Q: What does ωB97M-V without VV10//ωB97X-D3(BJ) give for gaseous CHFI2 (name: fluorodiiodomethane)?
A: The permanent dipole moment (PDM) is 1.04 D.

Q: What does rev-vdW-DF2 give for N2H4* on O-precovered Mo(110), 6.2 O nm⁻² (surface cell area 1.12 nm²) (remark: this method missed its lab check on clean surfaces)?
A: The binding energy to the surface (negative if bound) is -1.65 eV and the weakening of adsorption relative to the clean surface (positive if weaker) is 0.08 eV.

Q: What does r2SCAN meta-GGA give for an In atom (bonded to 6 O; to 5 O without the defect; 3.83 Å from the defect) at interstitial H (charge -1; as H on metal; nearest metals Ga at 1.7 Å, Zn at 1.8 Å, Zn at 2.1 Å, Zn at 3.3 Å and Ga at 3.7 Å) in low-density amorphous InGaZnO4 (5.53 g/cm³) (remark: not checked against measurements; a learned potential made the glass; usually not the lowest form at this charge; includes a lasting rearrangement of the glass; without the cell's charged background, about 0.2 eV higher per unit of positive charge; with the core hole its sign may differ)?
A: The In 1s XPS binding energy shift (initial-state approximation) referenced to the mean of all In sites in the defect-free film is -0.24 eV and the initial-state ΔBE(In 1s) vs. the same atom without the defect is -0.27 eV.

Q: What does r2SCAN+rVV10 give for H2 adsorbed on a full inhibitor layer of acetic acid (bound by AcOH + OH* → C2H3O2* + H2O; 0.7 per nm²) on methylated a-SiO2 (SiOCH model) with 2.8 Si-CH3 and 1.4 OH per nm² (1.45 nm² supercell) (remark: one patch of a glass that a learned potential made; the slab may have a lower form)?
A: The adsorption-induced change in cell dipole moment, positive with the positive end outward is -0.01 e Å, the ZPVE contribution to the adsorption energy is 0.04 eV and the entropy change upon adsorption within the harmonic approximation, T = 250 °C, p = 1 bar is -66 J/(mol K).

Q: What does HSE06+rVV10 on r2SCAN+rVV10 geometries give for 1T-HfS2 monolayer, free-standing, with adjacent upper-face and lower-face S vacancies at minimum separation and one Ta atom (remark: not checked against measurements)?
A: The activation energy for penetration of the sheet from the site where it lands is 2.16 eV.

Q: What does r2SCAN+rVV10 with PBEsol's Born charges and ε∞ give for Zr-alloyed anatase TiO2 with 1 Zr on the Ti sublattice per 8 formula units ((101) film at -2% biaxial strain, space group Cm, the ideal anatase cell's axes, single domain at 0 K and fixed strain) (remark: this method missed its lab check; the cell is polar, so this may be a frozen ferroelectric's response; r2SCAN+rVV10 missed a lab check of how strain shifts anatase's soft mode)?
A: The out-of-plane ΔP at 1 MV/cm (softer polarity) is 6.56 μC/cm2 and the ESD (1 MV/cm, field normal to film, softer sense) is 3.46 J/cm³.

Task: estimate the r2SCAN+rVV10 result for single Ru atom on freestanding h-BN monolayer with a 21.8° tilt grain boundary of pentagon-heptagon (5-7) pairs containing B-B bonds (at the highest point of the minimum-energy path through the sheet).
Answer: energy penalty for distorting the sheet 6.53 eV

Task: estimate the r2SCAN-D4//ωB97X-D3(BJ) result for the ionizing collision of an electron with a free AlF2Cl molecule producing AlFCl + F⁺ + 2e (remark: not checked against measurements).
Answer: minimum energy thermochemically required for the reaction at 0 K 24.00 eV

Task: estimate the one-shot HSE06 on r2SCAN+rVV10 orbitals and geometries result for a free-standing (10-10) film of 3 cation layers cut from hexagonal (P-3m1) La2O3 (Miller indices referred to a 3.9 × 3.9 × 6.1 Å cell, clean surface) (remark: this method missed its lab check; the k-mesh can miss a band edge).
Answer: bulk-referenced ionization potential (average of the two surfaces) 6.21 eV

Task: estimate the HSE06 hybrid DFT result for an O vacancy near the interface of SiO2 on Si(001) under 1.5% biaxial tension (distance to interface 1 = 2.7 Å, in a-SiO2, Si coordination number 2) (remark: one site in one model).
Answer: net spin moment, q = 0 0.00 μ_B and d(Si–Si), shortest across the vacancy in the 0 charge state 2.42 Å

Q: What does RPBE//r2SCAN+rVV10 give for the reaction BuCHCH2 → C6H11* + H* (by C-H scission; BuCHCH2 = 1-hexene) on clean Cu(111) surface (0.88 nm² supercell) (remark: not checked against measurements)?
A: The annealed-surface reaction energy, separated reactants to adsorbed products is 1.31 eV.

Q: What does ωB97X-D3(BJ) give for gaseous GaF2I⁺ (doublet, cation of: difluoroiodogallium)?
A: The zero-point energy is 0.132 eV.

Q: What does HSE06-D3(BJ)//r2SCAN+rVV10 give for the reaction HfCl3* → HfCl2* + Cl* (further dissociation; following HfCl4 → HfCl3* + Cl*; the grafted Hf is bonded to two O of the surface) on monoclinic-phase ZrO2(-111) with no adsorbates (1.33 nm² surface cell) (remark: not checked against measurements)?
A: The reaction energy ΔE is 0.59 eV and the reaction energy into the product at the optimal site identified is 0.37 eV.

Task: estimate the r2SCAN meta-GGA result for interstitial ruthenium diffusion in hexagonal NbB2 [P6/mmm, hexagonal].
Answer: net Bader charge of the Ru atom in the transition state -0.51 e, Ru magnetic moment at the saddle point 0.0 μ_B, defect relaxation volume in the saddle-point configuration 24.5 Å³, closest Ru-B contact in the saddle-point configuration 2.04 Å and closest Ru-Nb contact in the saddle-point configuration 2.09 Å

Q: What does r2SCAN meta-GGA give for N on O's site in amorphous In-Ga-Zn oxide (In:Ga:Zn = 3:1:1) (at an O site originally bonded to Zn at 1.91 Å, Zn at 1.94 Å, In at 2.10 Å, Fermi level at the conduction band minimum, against ½N2 and ½O2) (remark: a learned potential made the glass; not checked against measurements, and a related check on crystals missed; a single hole may be bound too weakly; one site in one model; may include the glass's own relaxation)?
A: The energy of formation for charge state 0 is 4.25 eV.

Task: estimate the r2SCAN meta-GGA result for the recoil ejection of H from the surface of (0001) face of β-Si3N4 with 6.0 × 10¹⁴ OH/cm² and 6.0 × 10¹⁴ NH/cm² (PKA: H with 1 H–O bond to the surface, depth from topmost atom: 0.07 Å, direction: outward normal, cell: 1.50 nm², temperature: 0 K).
Answer: H–O bond length to the surface before the recoil 0.97 Å, QTAIM charge of the kicked H atom prior to the kick 0.68 e and mean Bader charge ⟨q_O⟩ of its bonding partners before the recoil -1.50 e

Q: What does HSE06 hybrid DFT give for Ir on Si's site in 4H-SiC [P63mc] (in its lowest form at each charge) (remark: not checked against measurements)?
A: The relaxation volume of the defect with charge -1, electron chemical potential at the VBM is 6.8 Å³, the ΔV_rel (q = -1, E_F = E_C) is 6.4 Å³, the strain derivative of the defect formation energy, dE_f/dε, for biaxial tension in the (001) plane, q = -1, E_F at the VBM is -115 meV/%, the rate of change of the formation energy with uniaxial-stress tensile strain along [100], q = -1, Fermi energy at the valence band edge, lowest value over orientations is -84 meV/% and the strain coefficient of the formation energy (tension positive) for uniaxial loading along [100] with free lateral relaxation, most positive over orientations, charge -1, Fermi level at E_V is -26 meV/%.

Task: estimate the transition-state theory with Eckart tunneling on PBE0-D3(BJ)//ωB97X-D3(BJ) result for the gas-phase reaction MoOCl4 + SiH(OSiH3)3 → MoH(O)Cl3 + SiCl(OSiH3)3 (second reactant: a molecular model of a hydride; surface modeled: silica) (remark: not checked against measurements; part of the path wasn't followed, so the barrier may be higher).
Answer: decadic logarithm of the reaction rate constant in cm³ per molecule per second at 100 °C in the high-pressure limit -24.1, decadic logarithm of the reaction rate constant in cm³ per molecule per second at 200 °C in the high-pressure limit -22.4, decadic logarithm of the reaction rate constant in cm³ per molecule per second at 300 °C in the high-pressure limit -21.3 and decadic logarithm of the reaction rate constant in cm³ per molecule per second at 400 °C in the high-pressure limit -20.4

Q: What does rev-vdW-DF2 give for the transition state for diffusion of N into the Al-terminated θ-CuAl2(001) surface (the most weakly bound atom of an adsorbed layer of 5.5 N atoms/nm² (4 per cell), with the others left on the surface, between its most stable site up to 2.15 Å deep and that 2.15 to 4.3 Å deep)?
A: The z(N) − z(top atoms of clean surface) is -1.71 Å, the minimum N–Al interatomic distance is 1.84 Å, the distance between N and its nearest N neighbour in the adsorbed layer is 3.00 Å and the Bader effective charge of N is -2.41 e.

Q: What does transition-state theory on optB88-vdW//r2SCAN+rVV10 (no better than guessing on published processes) give for the initial uptake of MoCl5 after the inhibitor butyl(dimethylamino)dimethylsilane (100 Pa; a layer with a one-molecule gap in each cell wherever it stays) on clean Mo(110) vs. a-Si3N4, σ(NH2) = 4.3 nm⁻², σ(NH) = 4.3 nm⁻² (precursor partial pressure 10 Pa) (remark: r2SCAN+rVV10 missed its lab check on sticking probabilities; first steps on ideal surfaces, not a film's selectivity; one patch of a glass that a learned potential made; the slab has a lower form; this approach missed its lab check on selectivity; uptake on Mo(110) is rough; uptake on Si3N4 may be too high)?
A: The log10 uptake rate on Mo(110) minus log10 uptake rate on Si3N4 at 250 °C is 0.0, the log10 uptake rate on Mo(110) minus log10 uptake rate on Si3N4 at 400 °C is 0.0 and the log10 uptake rate on Mo(110) minus log10 uptake rate on Si3N4 at 550 °C is 0.4.

Q: What does ωB97M-V//ωB97X-D3(BJ) give for gaseous GaMe2(NCO) (name: (isocyanato)dimethylgallium)?
A: The energy of the relaxed cation relative to the cation at the neutral geometry is -0.52 eV.

Q: What does HSE06 ΔSCF on r2SCAN+rVV10 geometries give for a C atom (bonded to 2 H, and to O of the surface) of intact adsorbed CH2 on hydroxyl-terminated α-Al2O3(0001) at a bridging OH coverage of 15.3 nm⁻² (surface coverage 0.73 nm⁻²) (remark: at best metastable, as a reacted form is lower)?
A: The C 1s binding energy (referenced to the vacuum level of the adsorbate-free surface, calibrated to one measured line) is 288.51 eV.

Q: What does PBE0-D3(BJ) give for the gas-phase reaction Mg(acac)2(NCMe) → Mg(acac)2 + MeCN (NCMe: acetonitrile, acac: acetylacetonato) (remark: not checked against measurements)?
A: The bond dissociation energy at 298 K (as an enthalpy) is 26.1 kJ/mol and the reaction entropy at 298 K and 1 bar is 113 J/(mol K).

Task: estimate the r2SCAN+rVV10 with HSE06 band edges result for interstitial Ta in 2H-MoS2 [P63/mmc] (remark: a lower state may be missing; such peaks were too low in GaN).
Answer: luminescence band maximum for radiative capture of a hole by the defect with charge +1 0.90 eV